Calculated properties

The (010) surface of Cs2O6BrCl (Cm) (9.6 Å film) was studied in PBE+D4 (remark: doubtful: it includes the strain energy of another functional's geometry), where its surface energy equals 0.24 J/m2.